With LAK, we obtain for a monoclinic CaHOAt(010) slab (space group C2/m) (10.4 Å film) an E_vac − E_CBM of 2.31 eV.
With DFT (LDA), we obtain for a (110) thin film of RbScO₂ (about 10 Å thick (on the ordered crystal's own axes), with K for the outermost Rb) an E_vac − E_CBM of 1.96 eV.
Calculations on the (110) surface of Ni2Ge3O8 (space group C2/m) (14.6 Å film) with HSE03 yield an E_vac − E_CBM of 4.22 eV.
With DFT (PBEsol), we obtain for the (11-20) surface of Ca3SeC3 (space group P-6m2) (8.1 Å film) an E_vac − E_CBM of 2.34 eV.
With HISS, we obtain for an orthorhombic BeCdSe₂(100) slab (space group Pna2₁) (6.7 Å film) an E_vac − E_CBM of 3.37 eV.
With DFT (LDA), we obtain for a 2D form of GeTe an E_vac − E_CBM of 4.09 eV.
Calculations on a monoclinic Ti₂Te₃(100) slab (space group C2/m) (12.0 Å film) with HISS (remark: doubtful) yield an E_vac − E_CBM of 4.27 eV.
Calculations on an orthorhombic CsHO(110) slab (space group Pnma) (9.2 Å film) with DFT (LDA) yield an E_vac − E_CBM of 1.20 eV.